Simulation summary

r2SCAN predicts that tetragonal Fe2NiPt9 (P4/mmm, #123) has a computed SOC-corrected band gap of 0.00 eV.
r2SCAN+rVV10 predicts that monoclinic Ag2Al2Te3S (C2, #5) has a density of states effective mass for electrons of 0.19 mₑ, an effective density of states for electrons at T = 300 K of 2e+18 cm^-3, an energy separation to the next conduction band of 0.70 eV, an effective mass of a hole (m*_h) of 0.53 mₑ, a m_h* (DOS) of 0.71 mₑ and a valence band effective density of states N_v at 300 K of 1.5e+19 cm^-3.
r2SCAN+rVV10 predicts that orthorhombic La3BSe6 (Cmc21, #36) has a hole effective mass along the c axis of 0.46 mₑ, a hole mass along the b-axis of 3.6 mₑ and a m_h* along a of 3.8 mₑ.
r2SCAN predicts that trigonal CaCu2F9 (P321, #150) has a principal EFG component V_zz at the Ca site of -3.21 ×10²¹ V/m², a calcium electric field gradient (EFG) asymmetry parameter of 0.44, a magnitude of e²qQ/h at the Ca site of 3.17 MHz, a highest-frequency Ca NQR line of 0.666 MHz, a principal EFG component V_zz at the Cu site of 5.68 ×10²¹ V/m² and a copper electric field gradient (EFG) asymmetry parameter of 0.64.
r2SCAN predicts that tetragonal V5Mn4Fe (P4/mmm, #123) has a J_s of 0.15 T and an electron spin polarisation at ε_F of 3 %.
r2SCAN gives monoclinic Sc3Cu4Ga7 (C2/m, #12) an electron occupation of the 3d subshell per scandium atom of 1.9, an occupied Sc 3d band centre relative to E_F of -2.07 eV, an electron occupation of the 3d subshell per copper atom of 9.7, an occupied Cu 3d band centre relative to E_F of -3.58 eV, an electron occupation of the 4s subshell per gallium atom of 1.1 and an occupied Ga 4s band centre relative to E_F of -6.98 eV.
r2SCAN gives SrCu6Ga6 (Immm) a Sr 4d PDOS at E_F (states/eV/Sr atom) of 0.58, a Cu 3d PDOS at E_F (states/eV/Cu atom) of 0.11, a Ga 4s PDOS at E_F (states/eV/Ga atom) of 0.053 and a Ga 4p PDOS at E_F (states/eV/Ga atom) of 0.30.
r2SCAN+rVV10 predicts that Sr3Pa2MgP6 (C2/m) has an average Bader volume of Sr of 19.1 Å3, an average Bader volume of Pa of 20.3 Å3, an average Bader volume of Mg of 6.8 Å3 and an average Bader volume of P of 32.9 Å3.
r2SCAN predicts that tetragonal Zn2GeSiAs4 (I-4, #82) has a formation enthalpy of -0.3 eV/atom.
r2SCAN predicts that tetragonal Zr2Ru (I4/mmm, #139) has a formation enthalpy of -0.4 eV/atom.
r2SCAN gives NbFeNi4 (F-43m) a computed band gap of 0.0 eV.
r2SCAN gives tetragonal Mg3Rh4Sn (P4/mmm, #123) a total DOS at the Fermi energy calculated with SOC of 0.33 per eV per atom.
r2SCAN+rVV10 gives monoclinic C16H10 (P21/c, #14) an average Bader volume of C of 11.7 Å3 and an average Bader volume of H of 6.7 Å3.
r2SCAN+rVV10 predicts that triclinic C13H14N2O4 (P-1, #2) has an electron occupation of the 2p subshell per nitrogen atom of 3.4 and a normalized first moment of the occupied N 2p projected density of states about the VBM of -5.34 eV.
r2SCAN predicts that orthorhombic Sc3RhGa5 (Amm2, #38) has a nearest-neighbour bond length d(Rh–Ga) of 2.50 Å, a d_NN(Ga–Ga) of 2.57 Å and a nearest-neighbour bond length d(Sc–Ga) of 2.81 Å.
r2SCAN gives tetragonal Tl8Pb (I4/mmm, #139) a Tl 6s PDOS at E_F (states/eV/Tl atom) of 0.088, a Tl 6p PDOS at E_F (states/eV/Tl atom) of 0.31, a Pb 6s PDOS at E_F (states/eV/Pb atom) of 0.052 and a Pb 6p PDOS at E_F (states/eV/Pb atom) of 0.45.
r2SCAN gives TlHgGaF6 (P312) a volume of 18 Å³ per atom.
r2SCAN+rVV10 gives monoclinic bismuth selenide iodide (BiSeI) (P21/m, #11) a CBM effective mass of 0.28 mₑ.
r2SCAN gives Nb5Cu (Cmmm) a Nb 4d PDOS at E_F (states/eV/Nb atom) of 1.03 and a Cu 3d PDOS at E_F (states/eV/Cu atom) of 0.24.
r2SCAN gives monoclinic Ag3Ga4 (C2/m, #12) a ⟨q_Bader⟩(Ag) of -0.26 e and a ⟨q_Bader⟩(Ga) of 0.20 e.
r2SCAN gives orthorhombic Sr2Ag3Ga5 (Ibam, #72) a Sr 4d PDOS at E_F (states/eV/Sr atom) of 0.43, an Ag 4d PDOS at E_F (states/eV/Ag atom) of 0.066, a Ga 4s PDOS at E_F (states/eV/Ga atom) of 0.043 and a Ga 4p PDOS at E_F (states/eV/Ga atom) of 0.44.
r2SCAN predicts that orthorhombic NbMoPd6 (Pmm2, #25) has an elastic tensor component C11 of 363 GPa, an elastic tensor component C12 of 136 GPa, an elastic tensor component C13 of 158 GPa, an elastic tensor component C22 of 384 GPa, an elastic tensor component C23 of 153 GPa and an elastic tensor component C33 of 351 GPa.
r2SCAN gives orthorhombic Sr2NiSi (Amm2, #38) an electron occupation of the 3d subshell per nickel atom of 9.0, an occupied Ni 3d band centre relative to E_F of -1.63 eV, an electron occupation of the 3p subshell per silicon atom of 3.9 and an occupied Si 3p band centre relative to E_F of -2.19 eV.
r2SCAN gives tetragonal Au2PtIn (I-4m2, #119) a bare plasma frequency ω_pl of 6.90 eV, a Fermi velocity v_F (rms) of 10.3 ×10⁵ m/s, a ρλ of 11.2 ×10⁻¹⁶ Ω m², a minimum plasma energy ħω_p of 6.03 eV, a plasma frequency along the direction where it is highest of 8.37 eV and a figure of merit ρλ along the optimal transport axis of 7.73 ×10⁻¹⁶ Ω m².